Computed values

Q: What does DFT (r2SCAN) give for a free-standing 0.84 nm diameter [100] nanowire of Ir [Fm-3m] (15 atoms per repeat) (remark: the relaxation wasn't fully converged; magnetic here, unlike the bulk, perhaps spuriously)?
A: The mean relative bond-length change Δd/d0 on relaxing the ideal bulk-truncated structure is -2.3 % and the maximum transverse internuclear separation d_max in the wire is 7.8 Å.

Task: estimate the DFT (r2SCAN) result for a free-standing 0.77 nm diameter [111] nanowire of Ag [Fm-3m] (19 atoms per repeat).
Answer: mean relative bond-length change Δd/d0 on relaxing the ideal bulk-truncated structure -1.7 % and maximum transverse internuclear separation d_max in the wire 6.3 Å

Q: What does DFT (r2SCAN) give for a free-standing 0.94 nm diameter [110] nanowire of NiAl [Pm-3m] (24 atoms per repeat, as Al12Ni12)?
A: The mean relative bond-length change Δd/d0 on relaxing the ideal bulk-truncated structure is -1.7 % and the maximum transverse internuclear separation d_max in the wire is 8.6 Å.

Task: estimate the DFT (r2SCAN) result for an isolated [110] nanowire with a diameter of 1.35 nm, made of CuAl2 [I4/mcm] (modeled as a periodic Al56Cu28 cell of 84 atoms).
Answer: mean relative bond-length change Δd/d0 on relaxing the ideal bulk-truncated structure -0.8 % and maximum transverse internuclear separation d_max in the wire 12.5 Å

Task: estimate the DFT (r2SCAN) result for an isolated [100] nanowire with a diameter of 0.49 nm, made of NbP [I41md] (modeled as a periodic Nb2P2 cell of 4 atoms).
Answer: mean relative bond-length change Δd/d0 on relaxing the ideal bulk-truncated structure -1.8 % and maximum transverse internuclear separation d_max in the wire 3.7 Å

Q: What does DFT (r2SCAN) give for a free-standing 0.65 nm diameter [0001] nanowire of NbSi2 [P6222] (15 atoms per repeat, as Nb5Si10) (remark: partly reconstructed from the ideal cut)?
A: The mean relative bond-length change Δd/d0 on relaxing the ideal bulk-truncated structure is 4.2 % and the maximum transverse internuclear separation d_max in the wire is 5.9 Å.

Task: estimate the DFT (r2SCAN) result for an isolated [110] nanowire with a diameter of 1 nm, made of CoSi [P213] (modeled as a periodic Co23Si23 cell of 46 atoms) (remark: magnetic here, unlike the bulk, perhaps spuriously).
Answer: mean relative bond-length change Δd/d0 on relaxing the ideal bulk-truncated structure -0.8 % and maximum transverse internuclear separation d_max in the wire 9.6 Å

Q: What does DFT (r2SCAN) give for an isolated [001] nanowire with a diameter of 0.74 nm, made of NiSi [Pnma] (modeled as a periodic Ni10Si10 cell of 20 atoms) (remark: partly reconstructed from the ideal cut)?
A: The mean relative bond-length change Δd/d0 on relaxing the ideal bulk-truncated structure is -1.8 % and the maximum transverse internuclear separation d_max in the wire is 7.8 Å.

Task: estimate the DFT (r2SCAN) result for a free-standing 0.56 nm diameter [111] nanowire of Rh [Fm-3m] (12 atoms per repeat) (remark: magnetic here, unlike the bulk, perhaps spuriously).
Answer: mean relative bond-length change Δd/d0 on relaxing the ideal bulk-truncated structure -2.5 % and maximum transverse internuclear separation d_max in the wire 4.5 Å

Task: estimate the DFT (r2SCAN) result for an isolated [100] nanowire with a diameter of 1.52 nm, made of Ta [Im-3m] (33 atoms per unit cell).
Answer: mean relative bond-length change Δd/d0 on relaxing the ideal bulk-truncated structure -1.7 % and maximum transverse internuclear separation d_max in the wire 14.3 Å

Task: estimate the DFT (r2SCAN) result for an isolated [110] nanowire with a diameter of 0.61 nm, made of PtAl [P213] (modeled as a periodic Al7Pt7 cell of 14 atoms) (remark: partly reconstructed from the ideal cut).
Answer: mean relative bond-length change Δd/d0 on relaxing the ideal bulk-truncated structure 3.4 % and maximum transverse internuclear separation d_max in the wire 4.5 Å

Q: What does DFT (r2SCAN) give for an isolated [100] nanowire with a diameter of 0.95 nm, made of RuAl [Pm-3m] (modeled as a periodic Al8Ru8 cell of 16 atoms) (remark: magnetic here, unlike the bulk, perhaps spuriously)?
A: The mean relative bond-length change Δd/d0 on relaxing the ideal bulk-truncated structure is -1.3 % and the maximum transverse internuclear separation d_max in the wire is 8.7 Å.

Task: estimate the DFT (r2SCAN) result for an isolated [100] nanowire with a diameter of 0.45 nm, made of TiAl [P4/mmm] (indices of the four-atom cell, 4 atoms per repeat, as Al2Ti2) (remark: magnetic here, unlike the bulk, perhaps spuriously).
Answer: mean relative bond-length change Δd/d0 on relaxing the ideal bulk-truncated structure -4.9 % and maximum transverse internuclear separation d_max in the wire 2.6 Å

Task: estimate the DFT (r2SCAN) result for a free-standing 1.15 nm diameter [110] nanowire of Cu [Fm-3m] (23 atoms per repeat).
Answer: mean relative bond-length change Δd/d0 on relaxing the ideal bulk-truncated structure -0.8 % and maximum transverse internuclear separation d_max in the wire 10.8 Å

Q: What does DFT (r2SCAN) give for an isolated [0001] nanowire with a diameter of 0.96 nm, made of Pd2Si [P-62m] (modeled as a periodic Pd12Si6 cell of 18 atoms)?
A: The mean relative bond-length change Δd/d0 on relaxing the ideal bulk-truncated structure is -1.7 % and the maximum transverse internuclear separation d_max in the wire is 8.3 Å.

Task: estimate the DFT (r2SCAN) result for an isolated [111] nanowire with a diameter of 0.81 nm, made of RhAl [Pm-3m] (modeled as a periodic Al10Rh10 cell of 20 atoms).
Answer: mean relative bond-length change Δd/d0 on relaxing the ideal bulk-truncated structure -1.7 % and maximum transverse internuclear separation d_max in the wire 7.1 Å

Task: estimate the DFT (r2SCAN) result for a free-standing 0.61 nm diameter [110] nanowire of Al3Ti [I4/mmm] (D022 structure, 10 atoms per repeat, as Al7Ti3) (remark: magnetic here, unlike the bulk, perhaps spuriously).
Answer: mean relative bond-length change Δd/d0 on relaxing the ideal bulk-truncated structure -2.3 % and maximum transverse internuclear separation d_max in the wire 5.7 Å

Q: What does DFT-PBEsol give for a free-standing 0.73 nm diameter [100] nanowire of Co [Fm-3m] (14 atoms per repeat)?
A: The mean relative bond-length change Δd/d0 on relaxing the ideal bulk-truncated structure is -2.5 % and the maximum transverse internuclear separation d_max in the wire is 6.0 Å.

Q: What does DFT (r2SCAN) give for an isolated [2-1-10] nanowire with a diameter of 0.43 nm, made of WC [P-6m2] (modeled as a periodic W2C2 cell of 4 atoms) (remark: partly reconstructed from the ideal cut)?
A: The mean relative bond-length change Δd/d0 on relaxing the ideal bulk-truncated structure is -1.1 % and the maximum transverse internuclear separation d_max in the wire is 2.6 Å.

Q: What does DFT-PBEsol give for an isolated [110] nanowire with a diameter of 0.85 nm, made of CoAl [Pm-3m] (modeled as a periodic Al10Co10 cell of 20 atoms)?
A: The mean relative bond-length change Δd/d0 on relaxing the ideal bulk-truncated structure is -1.3 % and the maximum transverse internuclear separation d_max in the wire is 7.1 Å.

Task: estimate the DFT (r2SCAN) result for a free-standing 0.47 nm diameter [111] nanowire of W [Im-3m] (3 atoms per repeat) (remark: magnetic here, unlike the bulk, perhaps spuriously).
Answer: mean relative bond-length change Δd/d0 on relaxing the ideal bulk-truncated structure -6.5 % and maximum transverse internuclear separation d_max in the wire 2.3 Å

Q: What does DFT (r2SCAN) give for an isolated [110] nanowire with a diameter of 0.47 nm, made of MoSi2 [I4/mmm] (modeled as a periodic Mo2Si4 cell of 6 atoms) (remark: partly reconstructed from the ideal cut; magnetic here, unlike the bulk, perhaps spuriously)?
A: The mean relative bond-length change Δd/d0 on relaxing the ideal bulk-truncated structure is -0.8 % and the maximum transverse internuclear separation d_max in the wire is 3.2 Å.

Task: estimate the DFT (r2SCAN) result for an isolated [100] nanowire with a diameter of 0.87 nm, made of Al [Fm-3m] (15 atoms per unit cell).
Answer: mean relative bond-length change Δd/d0 on relaxing the ideal bulk-truncated structure -1.1 % and maximum transverse internuclear separation d_max in the wire 8.2 Å

Task: estimate the DFT (r2SCAN) result for an isolated [001] nanowire with a diameter of 0.59 nm, made of Mo2N [I41/amd] (modeled as a periodic Mo12N6 cell of 18 atoms).
Answer: mean relative bond-length change Δd/d0 on relaxing the ideal bulk-truncated structure 1.2 % and maximum transverse internuclear separation d_max in the wire 4.9 Å

Q: What does DFT (r2SCAN) give for an isolated [100] nanowire with a diameter of 0.49 nm, made of TaP [I41md] (modeled as a periodic Ta2P2 cell of 4 atoms)?
A: The mean relative bond-length change Δd/d0 on relaxing the ideal bulk-truncated structure is -1.6 % and the maximum transverse internuclear separation d_max in the wire is 3.7 Å.

Task: estimate the DFT (r2SCAN) result for an isolated [0001] nanowire with a diameter of 0.8 nm, made of Ru [P63/mmc] (16 atoms per unit cell) (remark: magnetic here, unlike the bulk, perhaps spuriously).
Answer: mean relative bond-length change Δd/d0 on relaxing the ideal bulk-truncated structure -2.1 % and maximum transverse internuclear separation d_max in the wire 7.6 Å

Task: estimate the DFT (r2SCAN) result for an isolated [110] nanowire with a diameter of 0.73 nm, made of Au [Fm-3m] (7 atoms per unit cell).
Answer: mean relative bond-length change Δd/d0 on relaxing the ideal bulk-truncated structure -1.9 % and maximum transverse internuclear separation d_max in the wire 5.7 Å

Task: estimate the DFT (r2SCAN) result for an isolated [010] nanowire with a diameter of 0.44 nm, made of TiSi2 [Fddd] (bulk lattice parameters ordered a < b < c, periodic unit Ti3Si6 with 9 atoms) (remark: partly reconstructed from the ideal cut; magnetic here, unlike the bulk, perhaps spuriously).
Answer: mean relative bond-length change Δd/d0 on relaxing the ideal bulk-truncated structure 0.9 % and maximum transverse internuclear separation d_max in the wire 2.9 Å

Q: What does DFT (r2SCAN) give for a free-standing 1.01 nm diameter [100] nanowire of Mo [Im-3m] (16 atoms per repeat)?
A: The mean relative bond-length change Δd/d0 on relaxing the ideal bulk-truncated structure is -2.4 % and the maximum transverse internuclear separation d_max in the wire is 8.9 Å.

Q: What does DFT (r2SCAN) give for a free-standing 0.62 nm diameter [100] nanowire of NbAs [I41md] (6 atoms per repeat, as Nb3As3)?
A: The mean relative bond-length change Δd/d0 on relaxing the ideal bulk-truncated structure is 0.7 % and the maximum transverse internuclear separation d_max in the wire is 3.9 Å.

Q: What does DFT (r2SCAN) give for an isolated [110] nanowire with a diameter of 0.81 nm, made of NiSi2 [Fm-3m] (modeled as a periodic Ni5Si10 cell of 15 atoms) (remark: magnetic here, unlike the bulk, perhaps spuriously)?
A: The mean relative bond-length change Δd/d0 on relaxing the ideal bulk-truncated structure is -1.9 % and the maximum transverse internuclear separation d_max in the wire is 6.7 Å.

Task: estimate the DFT (r2SCAN) result for an isolated [10-10] nanowire with a diameter of 0.57 nm, made of TaN [P-6m2] (modeled as a periodic Ta6N6 cell of 12 atoms) (remark: magnetic here, unlike the bulk, perhaps spuriously; not relaxed again in its lowest spin state).
Answer: mean relative bond-length change Δd/d0 on relaxing the ideal bulk-truncated structure -5.6 % and maximum transverse internuclear separation d_max in the wire 5.1 Å